Q: What does r2SCAN+rVV10 give for hexagonal FrZnBi in #187?
A: The mean atomic volume is 39.2 Å3/atom.

Q: What does r²SCAN give for hexagonal LaRh3Sn2 in #183?
A: The width of the hyperbolic region is 0.00 eV and the mean interband ε″ (800–2500 nm) is 24.

Q: What does r2SCAN+rVV10 give for Rb3BiSe3 in P213?
A: The ΔHf is -1.12 eV per atom.

Task: estimate the r²SCAN result for tetragonal Sc4FeIn3 in #123.
Answer: volume scaling exponent of the magnetic moment 1.32 and hydrostatic bulk modulus 74.5 GPa

Task: estimate the r²SCAN result for orthorhombic Ba3Ca4Sn4 in #71.
Answer: conduction-band effective mass 0.38 mₑ

Task: estimate the r2SCAN+rVV10 result for monoclinic SnCl4·8H2O in #15.
Answer: ΔHf -1.12 eV per atom

Task: estimate the r²SCAN result for orthorhombic BaCu3In2 in #63.
Answer: average atomic basin volume of barium from Bader analysis 27.8 Å^3, average atomic basin volume of copper from Bader analysis 19.0 Å^3 and average atomic basin volume of indium from Bader analysis 22.6 Å^3

Q: What does r2SCAN+rVV10 give for CuSbS3 in R-3?
A: The ab-plane hole mass is 0.53 mₑ and the hole effective mass along the c axis is 25 mₑ.

Task: estimate the r2SCAN shifted to the HSE06 gap result for tetragonal Nb4Pt5Ge5 in #82.
Answer: index of refraction at 589 nm for light polarized perpendicular to the c-axis 5.95 and n (E ∥ c, λ = 589 nm) 5.83

Q: What does r²SCAN give for monoclinic MgAgAu2Zn in #11?
A: The principal component of the electric field gradient at the magnesium site is -0.36 ×10²¹ V/m², the asymmetry parameter η of the Mg EFG tensor is 0.63, the Mg quadrupolar coupling constant CQ (absolute value) is 1.74 MHz, the position of the highest-frequency peak in the magnesium NQR spectrum is 0.488 MHz, the principal component of the electric field gradient at the silver site is 6.27 ×10²¹ V/m² and the asymmetry parameter η of the Ag EFG tensor is 0.53.

Task: estimate the r2SCAN+rVV10 result for monoclinic C5H6NO7V3 in #4.
Answer: shear modulus G 11.5 GPa, modulus of elasticity 30.0 GPa, Poisson's ratio ν 0.30, D_calc 2.36 g cm⁻³, hydrostatic bulk modulus 18.9 GPa and universal elastic anisotropy (AU) 3.1

Q: What does r2SCAN+rVV10 give for rhombohedral Rb4Dy3NpS8 in #166?
A: The size of the spin moment μS per neptunium atom with spin-orbit interaction, neglecting 4f moments is 3.49 μ_B and the total spin magnetization (SOC included, 4f moments excluded) is 3.85 μB per formula unit.